Relaxed structures from a DFT study of the reaction SiCl3* → SiCl2* + Cl* (decomposition of an adsorbed fragment; the group's Cl moves to a surface Ge atom that is bonded to its site, and its Si atom bonds to a surface Ge atom that is bonded to its site) at neighbouring atoms of two dimers in one row (Ge-SiCl3 and Ge-Cl) on otherwise clean Ge(001)-2×1

They can include metastable forms and reference structures, such as a clean host or a free molecule. Learned potentials proposed many of the starting structures, and made any amorphous part.

A slab (Cl4Ge112H32Si), relaxed in r2SCAN+rVV10 with the first 64 atoms held:
149
Lattice="16.001 0 0 0 16.001 0 0 0 25" pbc="T T F"
H 2 0.829 6
H 6 0.829 6
H 10.001 0.829 6
H 14.001 0.829 6
H 2 3.171 6
H 6 3.171 6
H 10.001 3.171 6
H 14.001 3.171 6
H 2 4.829 6
H 6 4.829 6
H 10.001 4.829 6
H 14.001 4.829 6
H 2 7.171 6
H 6 7.171 6
H 10.001 7.171 6
H 14.001 7.171 6
H 2 8.83 6
H 6 8.83 6
H 10.001 8.83 6
H 14.001 8.83 6
H 2 11.172 6
H 6 11.172 6
H 10.001 11.172 6
H 14.001 11.172 6
H 2 12.83 6
H 6 12.83 6
H 10.001 12.83 6
H 14.001 12.83 6
H 2 15.172 6
H 6 15.172 6
H 10.001 15.172 6
H 14.001 15.172 6
Ge 2 2 7
Ge 6 2 7
Ge 10.001 2 7
Ge 14.001 2 7
Ge 2 6 7
Ge 6 6 7
Ge 10.001 6 7
Ge 14.001 6 7
Ge 2 10.001 7
Ge 6 10.001 7
Ge 10.001 10.001 7
Ge 14.001 10.001 7
Ge 2 14.001 7
Ge 6 14.001 7
Ge 10.001 14.001 7
Ge 14.001 14.001 7
Ge 0 2 8.414
Ge 4 2 8.414
Ge 8.001 2 8.414
Ge 12.001 2 8.414
Ge 0 6 8.414
Ge 4 6 8.414
Ge 8.001 6 8.414
Ge 12.001 6 8.414
Ge 0 10.001 8.414
Ge 4 10.001 8.414
Ge 8.001 10.001 8.414
Ge 12.001 10.001 8.414
Ge 0 14.001 8.414
Ge 4 14.001 8.414
Ge 8.001 14.001 8.414
Ge 12.001 14.001 8.414
Ge 4.055 0.003 9.816
Ge 7.981 0 9.821
Ge 12.067 0 9.819
Ge 15.994 0.003 9.818
Ge 4.015 4.001 9.829
Ge 7.94 4 9.831
Ge 12.01 3.995 9.825
Ge 15.936 4 9.824
Ge 4.062 7.998 9.823
Ge 7.987 8.006 9.836
Ge 12.057 8.004 9.828
Ge 15.994 7.998 9.823
Ge 4.012 11.999 9.825
Ge 7.941 11.999 9.823
Ge 12.024 12.002 9.817
Ge 15.942 11.999 9.823
Ge 2.031 0.003 11.146
Ge 10.031 0.015 11.133
Ge 1.965 4.005 11.146
Ge 2.035 7.999 11.148
Ge 1.97 11.996 11.149
Ge 9.983 11.989 11.132
Ge 9.972 4.012 11.155
Ge 10.034 7.998 11.168
Ge 6.017 0.016 11.315
Ge 14.039 0.01 11.315
Ge 5.972 4.015 11.34
Ge 13.965 4.002 11.326
Ge 6.021 7.987 11.333
Ge 14.034 7.984 11.317
Ge 5.974 11.988 11.329
Ge 13.973 11.993 11.326
Ge 1.999 2.003 12.534
Ge 10.009 1.996 12.543
Ge 1.994 6.001 12.544
Ge 1.997 9.999 12.542
Ge 2.002 14.001 12.53
Ge 10.009 13.998 12.493
Ge 9.969 5.997 12.551
Ge 9.978 10.027 12.555
Ge 5.989 2.005 12.79
Ge 14.004 2.001 12.785
Ge 6.01 6.003 12.825
Ge 13.97 5.994 12.792
Ge 5.966 9.987 12.793
Ge 14.005 9.98 12.772
Ge 5.952 14.01 12.753
Ge 14.029 14.011 12.762
Ge 8.056 14.036 14.039
Ge 3.907 1.873 14.134
Ge 11.925 1.876 14.136
Ge 0.085 2.127 14.128
Ge 8.073 2.174 14.131
Ge 0.059 5.857 14.119
Ge 8.116 5.928 14.137
Ge 3.908 6.132 14.142
Ge 11.885 6.137 14.135
Ge 11.931 9.764 14.116
Ge 8.066 9.928 14.096
Ge 0.074 10.12 14.12
Ge 0.093 13.868 14.124
Ge 3.899 14.126 14.138
Ge 11.936 14.163 14.069
Ge 3.897 9.849 14.154
Ge 11.262 11.967 14.843
Ge 0.987 -0.001 14.914
Ge 9.024 0.085 14.935
Ge 3.007 4.004 14.921
Ge 10.995 4.002 14.896
Ge 0.953 7.983 14.896
Ge 3.01 11.986 14.92
Ge 8.791 12.007 15.201
Ge 8.803 7.959 15.358
Ge 0.611 3.998 15.743
Ge 8.621 4.034 15.727
Ge 0.611 11.991 15.738
Ge 11.42 15.989 15.745
Ge 3.377 0.001 15.75
Ge 3.326 7.983 15.764
Ge 11.357 7.971 15.812
Cl 6.148 9.623 17.275
Si 7.503 8.072 17.352
Cl 8.552 12.218 17.367
Cl 6.379 6.368 17.629
Cl 8.642 8.337 19.031

A slab (Cl4Ge112H34Si), relaxed in r2SCAN+rVV10 with the first 64 atoms held:
151
Lattice="16.001 0 0 0 16.001 0 0 0 25" pbc="T T F"
H 2 0.829 6
H 6 0.829 6
H 10.001 0.829 6
H 14.001 0.829 6
H 2 3.171 6
H 6 3.171 6
H 10.001 3.171 6
H 14.001 3.171 6
H 2 4.829 6
H 6 4.829 6
H 10.001 4.829 6
H 14.001 4.829 6
H 2 7.171 6
H 6 7.171 6
H 10.001 7.171 6
H 14.001 7.171 6
H 2 8.83 6
H 6 8.83 6
H 10.001 8.83 6
H 14.001 8.83 6
H 2 11.172 6
H 6 11.172 6
H 10.001 11.172 6
H 14.001 11.172 6
H 2 12.83 6
H 6 12.83 6
H 10.001 12.83 6
H 14.001 12.83 6
H 2 15.172 6
H 6 15.172 6
H 10.001 15.172 6
H 14.001 15.172 6
Ge 2 2 7
Ge 6 2 7
Ge 10.001 2 7
Ge 14.001 2 7
Ge 2 6 7
Ge 6 6 7
Ge 10.001 6 7
Ge 14.001 6 7
Ge 2 10.001 7
Ge 6 10.001 7
Ge 10.001 10.001 7
Ge 14.001 10.001 7
Ge 2 14.001 7
Ge 6 14.001 7
Ge 10.001 14.001 7
Ge 14.001 14.001 7
Ge 0 2 8.414
Ge 4 2 8.414
Ge 8.001 2 8.414
Ge 12.001 2 8.414
Ge 0 6 8.414
Ge 4 6 8.414
Ge 8.001 6 8.414
Ge 12.001 6 8.414
Ge 0 10.001 8.414
Ge 4 10.001 8.414
Ge 8.001 10.001 8.414
Ge 12.001 10.001 8.414
Ge 0 14.001 8.414
Ge 4 14.001 8.414
Ge 8.001 14.001 8.414
Ge 12.001 14.001 8.414
Ge 4.017 0 9.828
Ge 7.942 0.001 9.828
Ge 12.011 0.004 9.825
Ge 15.942 0.002 9.822
Ge 4.056 3.998 9.82
Ge 7.987 3.996 9.821
Ge 12.064 3.996 9.822
Ge 15.983 4.001 9.829
Ge 4.012 8.001 9.824
Ge 7.955 8.001 9.822
Ge 12.028 8.001 9.815
Ge 15.943 7.999 9.823
Ge 4.058 12.001 9.825
Ge 7.979 12.002 9.821
Ge 12.048 12 9.825
Ge 15.983 12.001 9.827
Ge 1.97 0.001 11.146
Ge 2.029 4.002 11.147
Ge 10.031 3.995 11.139
Ge 1.97 8 11.15
Ge 9.994 8.009 11.134
Ge 2.027 12.003 11.147
Ge 10.014 12.002 11.145
Ge 9.973 0.004 11.156
Ge 13.973 0.01 11.322
Ge 6.025 3.987 11.317
Ge 14.025 4.006 11.339
Ge 5.979 8.003 11.314
Ge 13.979 7.991 11.328
Ge 6.025 12.007 11.33
Ge 14.017 11.994 11.327
Ge 5.975 15.996 11.337
Ge 2 2.002 12.535
Ge 2.007 6 12.542
Ge 10.058 5.998 12.486
Ge 2.001 10.003 12.536
Ge 10.006 10.002 12.509
Ge 2 14.003 12.538
Ge 9.966 14.005 12.522
Ge 9.998 2.007 12.556
Ge 5.998 1.998 12.798
Ge 14.002 2.002 12.799
Ge 5.977 5.996 12.756
Ge 13.989 6.001 12.809
Ge 5.981 9.995 12.78
Ge 14.009 9.993 12.788
Ge 6.007 14.001 12.806
Ge 14.019 14.007 12.769
Ge 8.11 6.01 13.996
Ge 0.091 1.872 14.132
Ge 3.91 2.127 14.132
Ge 3.92 5.869 14.138
Ge 11.878 5.898 14.119
Ge 0.088 6.13 14.133
Ge 0.089 9.864 14.135
Ge 8.103 9.986 14.052
Ge 11.888 9.992 14.069
Ge 3.906 10.13 14.132
Ge 3.913 13.865 14.134
Ge 11.912 13.988 14.068
Ge 0.087 14.129 14.134
Ge 8.111 14.122 14.124
Ge 8.077 1.859 14.156
Ge 11.919 2.153 14.152
Ge 10.958 0.056 14.949
Ge 0.992 4.002 14.92
Ge 3.024 7.998 14.927
Ge 0.985 11.996 14.917
Ge 3.013 15.995 14.918
Ge 9.027 3.963 14.957
Ge 8.791 7.98 15.287
Ge 11.291 7.964 15.316
Ge 8.742 12.028 15.26
Ge 11.246 11.994 15.33
Ge 0.621 0 15.747
Ge 3.387 3.998 15.753
Ge 11.419 4.035 15.759
Ge 0.626 7.995 15.756
Ge 3.376 11.997 15.755
Ge 8.576 15.981 15.766
H 11.755 8.002 16.781
H 11.762 12.016 16.776
Cl 5.831 8.544 17.303
Cl 8.018 11.959 17.327
Si 7.717 7.723 17.381
Cl 7.477 5.717 17.799
Cl 8.721 8.552 18.947

A slab (Cl4Ge112H32Si), relaxed in r2SCAN+rVV10 with the first 64 atoms held:
149
Lattice="16.001 0 0 0 16.001 0 0 0 25" pbc="T T F"
H 2 0.829 6
H 6 0.829 6
H 10.001 0.829 6
H 14.001 0.829 6
H 2 3.171 6
H 6 3.171 6
H 10.001 3.171 6
H 14.001 3.171 6
H 2 4.829 6
H 6 4.829 6
H 10.001 4.829 6
H 14.001 4.829 6
H 2 7.171 6
H 6 7.171 6
H 10.001 7.171 6
H 14.001 7.171 6
H 2 8.83 6
H 6 8.83 6
H 10.001 8.83 6
H 14.001 8.83 6
H 2 11.172 6
H 6 11.172 6
H 10.001 11.172 6
H 14.001 11.172 6
H 2 12.83 6
H 6 12.83 6
H 10.001 12.83 6
H 14.001 12.83 6
H 2 15.172 6
H 6 15.172 6
H 10.001 15.172 6
H 14.001 15.172 6
Ge 2 2 7
Ge 6 2 7
Ge 10.001 2 7
Ge 14.001 2 7
Ge 2 6 7
Ge 6 6 7
Ge 10.001 6 7
Ge 14.001 6 7
Ge 2 10.001 7
Ge 6 10.001 7
Ge 10.001 10.001 7
Ge 14.001 10.001 7
Ge 2 14.001 7
Ge 6 14.001 7
Ge 10.001 14.001 7
Ge 14.001 14.001 7
Ge 0 2 8.414
Ge 4 2 8.414
Ge 8.001 2 8.414
Ge 12.001 2 8.414
Ge 0 6 8.414
Ge 4 6 8.414
Ge 8.001 6 8.414
Ge 12.001 6 8.414
Ge 0 10.001 8.414
Ge 4 10.001 8.414
Ge 8.001 10.001 8.414
Ge 12.001 10.001 8.414
Ge 0 14.001 8.414
Ge 4 14.001 8.414
Ge 8.001 14.001 8.414
Ge 12.001 14.001 8.414
Ge 4.014 -0.001 9.829
Ge 7.941 0.001 9.832
Ge 12.009 0.005 9.829
Ge 15.935 -0.001 9.826
Ge 4.053 3.996 9.816
Ge 7.982 4.002 9.821
Ge 12.069 3.998 9.818
Ge 15.989 3.999 9.822
Ge 4.009 8.001 9.822
Ge 7.944 8.002 9.821
Ge 12.028 8.001 9.815
Ge 15.942 8.001 9.824
Ge 4.061 12.002 9.822
Ge 7.989 11.998 9.832
Ge 12.061 11.999 9.827
Ge 15.989 12.002 9.826
Ge 2.029 3.999 11.146
Ge 10.036 3.989 11.131
Ge 1.969 8.003 11.149
Ge 9.989 8.026 11.128
Ge 2.033 12.004 11.147
Ge 1.965 15.996 11.147
Ge 9.971 0 11.162
Ge 10.038 12.019 11.16
Ge 6.016 3.98 11.313
Ge 14.034 3.989 11.325
Ge 5.971 8.008 11.317
Ge 13.975 8.007 11.33
Ge 6.022 12.012 11.328
Ge 14.03 12.011 11.328
Ge 5.971 15.988 11.336
Ge 13.966 15.996 11.332
Ge 1.996 1.998 12.533
Ge 2 5.999 12.534
Ge 10.015 6.013 12.478
Ge 1.998 10.004 12.539
Ge 9.978 9.997 12.534
Ge 1.998 13.999 12.546
Ge 10 2.017 12.552
Ge 9.973 14.013 12.555
Ge 5.948 5.99 12.742
Ge 5.988 1.993 12.793
Ge 13.995 1.994 12.796
Ge 14.017 5.993 12.773
Ge 5.968 10.005 12.778
Ge 13.999 10.01 12.789
Ge 6.012 13.997 12.813
Ge 13.977 14.002 12.803
Ge 8.065 5.982 13.994
Ge 8.066 1.829 14.144
Ge 0.084 1.863 14.13
Ge 3.903 2.122 14.13
Ge 11.911 2.112 14.143
Ge 11.919 5.829 14.088
Ge 3.904 5.868 14.137
Ge 0.09 6.123 14.129
Ge 0.083 9.877 14.129
Ge 3.904 10.137 14.141
Ge 8.068 10.056 14.068
Ge 11.908 10.203 14.124
Ge 3.917 13.862 14.139
Ge 11.889 13.853 14.146
Ge 0.073 14.126 14.13
Ge 8.109 14.078 14.131
Ge 0.987 3.991 14.916
Ge 3.015 8.004 14.921
Ge 11.216 8.009 14.896
Ge 0.985 12.004 14.922
Ge 3.009 15.989 14.918
Ge 10.983 15.983 14.911
Ge 8.995 3.936 14.95
Ge 8.733 7.994 15.217
Ge 8.833 12.036 15.317
Ge 0.613 8 15.743
Ge 0.618 15.994 15.744
Ge 8.603 15.959 15.738
Ge 3.38 3.993 15.751
Ge 11.4 3.998 15.756
Ge 3.379 12.001 15.767
Ge 11.373 12.011 15.811
Cl 7.774 11.982 17.252
Si 7.977 7.698 17.435
Cl 6.003 8.244 17.536
Cl 8.088 5.704 17.947
Cl 9.042 8.744 18.818

A slab (Cl4Ge112H32Si), relaxed in r2SCAN+rVV10 with the first 64 atoms held:
149
Lattice="16.001 0 0 0 16.001 0 0 0 25" pbc="T T F"
H 2 0.829 6
H 6 0.829 6
H 10.001 0.829 6
H 14.001 0.829 6
H 2 3.171 6
H 6 3.171 6
H 10.001 3.171 6
H 14.001 3.171 6
H 2 4.829 6
H 6 4.829 6
H 10.001 4.829 6
H 14.001 4.829 6
H 2 7.171 6
H 6 7.171 6
H 10.001 7.171 6
H 14.001 7.171 6
H 2 8.83 6
H 6 8.83 6
H 10.001 8.83 6
H 14.001 8.83 6
H 2 11.172 6
H 6 11.172 6
H 10.001 11.172 6
H 14.001 11.172 6
H 2 12.83 6
H 6 12.83 6
H 10.001 12.83 6
H 14.001 12.83 6
H 2 15.172 6
H 6 15.172 6
H 10.001 15.172 6
H 14.001 15.172 6
Ge 2 2 7
Ge 6 2 7
Ge 10.001 2 7
Ge 14.001 2 7
Ge 2 6 7
Ge 6 6 7
Ge 10.001 6 7
Ge 14.001 6 7
Ge 2 10.001 7
Ge 6 10.001 7
Ge 10.001 10.001 7
Ge 14.001 10.001 7
Ge 2 14.001 7
Ge 6 14.001 7
Ge 10.001 14.001 7
Ge 14.001 14.001 7
Ge 0 2 8.414
Ge 4 2 8.414
Ge 8.001 2 8.414
Ge 12.001 2 8.414
Ge 0 6 8.414
Ge 4 6 8.414
Ge 8.001 6 8.414
Ge 12.001 6 8.414
Ge 0 10.001 8.414
Ge 4 10.001 8.414
Ge 8.001 10.001 8.414
Ge 12.001 10.001 8.414
Ge 0 14.001 8.414
Ge 4 14.001 8.414
Ge 8.001 14.001 8.414
Ge 12.001 14.001 8.414
Ge 4.014 -0.001 9.828
Ge 7.941 0.001 9.832
Ge 12.009 0.006 9.829
Ge 15.935 0 9.826
Ge 4.053 3.996 9.815
Ge 7.983 4.001 9.821
Ge 12.069 3.998 9.819
Ge 15.988 3.999 9.822
Ge 4.009 8.001 9.821
Ge 7.944 8.002 9.821
Ge 12.029 8.001 9.816
Ge 15.942 8.001 9.824
Ge 4.061 12.002 9.821
Ge 7.989 11.998 9.831
Ge 12.061 11.999 9.827
Ge 15.989 12.002 9.827
Ge 2.029 3.999 11.146
Ge 10.035 3.989 11.132
Ge 9.989 8.025 11.126
Ge 2.033 12.004 11.147
Ge 1.965 15.996 11.147
Ge 9.971 0.001 11.162
Ge 1.969 8.003 11.15
Ge 10.037 12.02 11.158
Ge 6.016 3.98 11.312
Ge 14.034 3.989 11.327
Ge 5.971 8.008 11.315
Ge 13.975 8.006 11.331
Ge 6.022 12.013 11.326
Ge 14.03 12.01 11.33
Ge 5.971 15.988 11.336
Ge 13.966 15.996 11.333
Ge 1.995 1.999 12.533
Ge 2 5.999 12.535
Ge 10.015 6.014 12.478
Ge 1.998 10.004 12.539
Ge 9.979 9.998 12.531
Ge 1.997 14 12.546
Ge 9.999 2.017 12.554
Ge 9.973 14.014 12.553
Ge 5.948 5.989 12.739
Ge 5.988 1.993 12.792
Ge 13.995 1.994 12.797
Ge 14.017 5.994 12.777
Ge 5.968 10.006 12.774
Ge 14 10.009 12.792
Ge 6.012 13.998 12.813
Ge 13.976 14.002 12.804
Ge 8.064 5.98 13.991
Ge 8.065 1.828 14.144
Ge 0.084 1.864 14.131
Ge 3.903 2.122 14.129
Ge 11.909 2.111 14.146
Ge 11.917 5.829 14.091
Ge 3.905 5.867 14.135
Ge 0.092 6.124 14.133
Ge 0.085 9.876 14.133
Ge 3.906 10.137 14.138
Ge 8.067 10.057 14.062
Ge 11.905 10.201 14.123
Ge 3.917 13.862 14.138
Ge 11.888 13.851 14.146
Ge 0.073 14.126 14.13
Ge 8.109 14.079 14.13
Ge 0.988 3.992 14.917
Ge 3.022 8.003 14.918
Ge 11.208 8.008 14.897
Ge 0.986 12.004 14.923
Ge 3.01 15.989 14.917
Ge 10.981 15.982 14.912
Ge 8.993 3.935 14.952
Ge 8.725 7.993 15.212
Ge 8.832 12.035 15.314
Ge 0.625 8 15.747
Ge 0.619 15.994 15.745
Ge 8.601 15.958 15.738
Ge 3.382 3.993 15.751
Ge 11.399 3.998 15.758
Ge 3.38 12.001 15.765
Ge 11.37 12.009 15.81
Cl 7.771 11.978 17.248
Si 7.974 7.714 17.433
Cl 6.012 8.298 17.547
Cl 8.052 5.72 17.948
Cl 9.069 8.742 18.807

A slab (Cl4Ge112H34Si), relaxed in r2SCAN+rVV10 with the first 64 atoms held:
151
Lattice="16.001 0 0 0 16.001 0 0 0 25" pbc="T T F"
H 2 0.829 6
H 6 0.829 6
H 10.001 0.829 6
H 14.001 0.829 6
H 2 3.171 6
H 6 3.171 6
H 10.001 3.171 6
H 14.001 3.171 6
H 2 4.829 6
H 6 4.829 6
H 10.001 4.829 6
H 14.001 4.829 6
H 2 7.171 6
H 6 7.171 6
H 10.001 7.171 6
H 14.001 7.171 6
H 2 8.83 6
H 6 8.83 6
H 10.001 8.83 6
H 14.001 8.83 6
H 2 11.172 6
H 6 11.172 6
H 10.001 11.172 6
H 14.001 11.172 6
H 2 12.83 6
H 6 12.83 6
H 10.001 12.83 6
H 14.001 12.83 6
H 2 15.172 6
H 6 15.172 6
H 10.001 15.172 6
H 14.001 15.172 6
Ge 2 2 7
Ge 6 2 7
Ge 10.001 2 7
Ge 14.001 2 7
Ge 2 6 7
Ge 6 6 7
Ge 10.001 6 7
Ge 14.001 6 7
Ge 2 10.001 7
Ge 6 10.001 7
Ge 10.001 10.001 7
Ge 14.001 10.001 7
Ge 2 14.001 7
Ge 6 14.001 7
Ge 10.001 14.001 7
Ge 14.001 14.001 7
Ge 0 2 8.414
Ge 4 2 8.414
Ge 8.001 2 8.414
Ge 12.001 2 8.414
Ge 0 6 8.414
Ge 4 6 8.414
Ge 8.001 6 8.414
Ge 12.001 6 8.414
Ge 0 10.001 8.414
Ge 4 10.001 8.414
Ge 8.001 10.001 8.414
Ge 12.001 10.001 8.414
Ge 0 14.001 8.414
Ge 4 14.001 8.414
Ge 8.001 14.001 8.414
Ge 12.001 14.001 8.414
Ge 4.016 0.001 9.825
Ge 7.94 0.001 9.823
Ge 12.019 0.004 9.819
Ge 15.944 -0.001 9.821
Ge 4.051 3.995 9.813
Ge 7.998 4 9.825
Ge 12.049 4.003 9.837
Ge 15.989 3.998 9.821
Ge 4.01 8 9.825
Ge 7.948 8.001 9.824
Ge 12.028 8 9.822
Ge 15.941 8 9.826
Ge 4.047 12.006 9.813
Ge 7.991 12 9.823
Ge 12.041 11.994 9.835
Ge 15.989 12.002 9.824
Ge 1.971 0 11.145
Ge 9.977 0.007 11.136
Ge 2.029 4.005 11.147
Ge 9.987 8.007 11.138
Ge 10.022 4.036 11.188
Ge 1.968 8.001 11.153
Ge 2.028 12 11.151
Ge 10.015 11.971 11.183
Ge 5.973 0.002 11.329
Ge 13.978 0 11.321
Ge 6.022 3.976 11.294
Ge 14.036 3.991 11.322
Ge 5.976 8.001 11.317
Ge 13.98 7.992 11.339
Ge 6.016 12.03 11.293
Ge 14.025 11.997 11.319
Ge 2.001 2.002 12.53
Ge 9.996 2.005 12.543
Ge 2.002 6.001 12.546
Ge 1.996 10.001 12.547
Ge 2.002 14.003 12.54
Ge 9.974 14.012 12.506
Ge 10.032 6.055 12.573
Ge 9.996 9.952 12.57
Ge 5.978 5.965 12.732
Ge 5.966 10.036 12.728
Ge 5.998 2.002 12.79
Ge 14.012 1.991 12.787
Ge 14.023 5.975 12.788
Ge 14.027 10.011 12.787
Ge 6.003 14.008 12.787
Ge 14.018 13.998 12.776
Ge 8.038 10.008 14.042
Ge 0.095 1.867 14.131
Ge 8.079 1.854 14.146
Ge 3.911 2.127 14.125
Ge 11.923 2.124 14.12
Ge 3.935 5.858 14.117
Ge 11.934 5.855 14.11
Ge 8.052 6.006 14.059
Ge 0.095 6.132 14.149
Ge 11.919 10.015 14.088
Ge 3.929 10.142 14.118
Ge 3.921 13.866 14.132
Ge 11.905 13.971 14.072
Ge 0.091 14.123 14.137
Ge 8.111 14.141 14.083
Ge 0.093 9.859 14.157
Ge 10.955 0.04 14.937
Ge 0.994 3.999 14.918
Ge 3.062 7.999 14.877
Ge 0.996 11.993 14.923
Ge 3.018 15.994 14.913
Ge 9.041 3.941 14.966
Ge 8.688 12.058 15.243
Ge 11.815 7.94 15.392
Ge 11.205 11.999 15.361
Ge 8.001 8.019 15.46
Ge 3.39 3.997 15.744
Ge 11.445 3.987 15.744
Ge 0.627 15.999 15.747
Ge 0.687 7.992 15.763
Ge 3.394 11.998 15.753
Ge 8.566 15.973 15.757
H 6.696 7.985 16.273
Si 9.921 7.961 16.849
Cl 13.526 7.98 16.78
H 11.732 12.056 16.799
Cl 7.785 12.132 17.236
Cl 9.843 6.26 18.016
Cl 10.065 9.567 18.116

A slab (Cl4Ge112H32Si), relaxed in r2SCAN+rVV10 with the first 64 atoms held:
149
Lattice="16.001 0 0 0 16.001 0 0 0 25" pbc="T T F"
H 2 0.829 6
H 6 0.829 6
H 10.001 0.829 6
H 14.001 0.829 6
H 2 3.171 6
H 6 3.171 6
H 10.001 3.171 6
H 14.001 3.171 6
H 2 4.829 6
H 6 4.829 6
H 10.001 4.829 6
H 14.001 4.829 6
H 2 7.171 6
H 6 7.171 6
H 10.001 7.171 6
H 14.001 7.171 6
H 2 8.83 6
H 6 8.83 6
H 10.001 8.83 6
H 14.001 8.83 6
H 2 11.172 6
H 6 11.172 6
H 10.001 11.172 6
H 14.001 11.172 6
H 2 12.83 6
H 6 12.83 6
H 10.001 12.83 6
H 14.001 12.83 6
H 2 15.172 6
H 6 15.172 6
H 10.001 15.172 6
H 14.001 15.172 6
Ge 2 2 7
Ge 6 2 7
Ge 10.001 2 7
Ge 14.001 2 7
Ge 2 6 7
Ge 6 6 7
Ge 10.001 6 7
Ge 14.001 6 7
Ge 2 10.001 7
Ge 6 10.001 7
Ge 10.001 10.001 7
Ge 14.001 10.001 7
Ge 2 14.001 7
Ge 6 14.001 7
Ge 10.001 14.001 7
Ge 14.001 14.001 7
Ge 0 2 8.414
Ge 4 2 8.414
Ge 8.001 2 8.414
Ge 12.001 2 8.414
Ge 0 6 8.414
Ge 4 6 8.414
Ge 8.001 6 8.414
Ge 12.001 6 8.414
Ge 0 10.001 8.414
Ge 4 10.001 8.414
Ge 8.001 10.001 8.414
Ge 12.001 10.001 8.414
Ge 0 14.001 8.414
Ge 4 14.001 8.414
Ge 8.001 14.001 8.414
Ge 12.001 14.001 8.414
Ge 4.016 0.002 9.823
Ge 7.941 0 9.823
Ge 12.02 0.003 9.821
Ge 15.944 0 9.82
Ge 4.053 3.996 9.814
Ge 7.996 4 9.824
Ge 12.052 4.005 9.837
Ge 15.992 3.998 9.82
Ge 4.011 7.999 9.824
Ge 7.946 8.002 9.825
Ge 12.025 8 9.827
Ge 15.943 8 9.825
Ge 4.049 12.006 9.813
Ge 7.991 12.001 9.823
Ge 12.043 11.993 9.837
Ge 15.99 12.003 9.822
Ge 1.972 -0.001 11.143
Ge 9.98 0 11.139
Ge 2.032 4.004 11.147
Ge 9.982 8.003 11.15
Ge 10.021 4.027 11.184
Ge 1.969 8 11.153
Ge 2.029 11.998 11.15
Ge 10.013 11.975 11.186
Ge 5.971 0.005 11.326
Ge 13.979 0 11.321
Ge 6.024 3.979 11.295
Ge 14.038 3.991 11.321
Ge 5.973 8.001 11.318
Ge 13.98 7.992 11.339
Ge 6.017 12.031 11.293
Ge 14.028 12.001 11.318
Ge 2.003 2 12.529
Ge 9.996 1.999 12.54
Ge 2.005 6 12.546
Ge 1.999 10 12.547
Ge 2.002 14.001 12.537
Ge 9.965 14.004 12.522
Ge 10.036 6.047 12.577
Ge 9.993 9.957 12.582
Ge 5.989 5.967 12.736
Ge 5.971 10.036 12.724
Ge 6.002 2.003 12.789
Ge 14.013 1.992 12.787
Ge 14.029 5.976 12.787
Ge 14.035 10.013 12.782
Ge 6 14.014 12.784
Ge 14.018 14 12.778
Ge 0.096 1.869 14.13
Ge 8.084 1.857 14.142
Ge 3.914 2.13 14.124
Ge 11.923 2.122 14.118
Ge 3.942 5.859 14.113
Ge 11.936 5.851 14.108
Ge 8.048 6.03 14.089
Ge 0.099 6.135 14.15
Ge 8.022 9.994 14.067
Ge 11.932 10.032 14.086
Ge 3.935 10.147 14.113
Ge 3.92 13.871 14.126
Ge 11.913 13.953 14.089
Ge 0.092 14.126 14.134
Ge 8.097 14.15 14.091
Ge 0.097 9.86 14.156
Ge 10.963 0.035 14.927
Ge 0.998 4 14.916
Ge 9.04 3.954 14.947
Ge 3.075 8.003 14.873
Ge 0.998 11.996 14.919
Ge 3.018 15.999 14.911
Ge 8.662 12.058 15.237
Ge 11.825 7.947 15.366
Ge 11.202 11.993 15.414
Ge 7.936 8.024 15.517
Ge 0.627 -0.001 15.746
Ge 3.394 4.001 15.74
Ge 11.438 3.987 15.736
Ge 3.397 12.002 15.748
Ge 0.695 7.995 15.762
Ge 8.575 15.981 15.757
Cl 13.553 7.971 16.745
Si 9.918 7.983 16.831
Cl 7.73 12.129 17.218
Cl 9.926 6.3 18.025
Cl 10.123 9.61 18.066
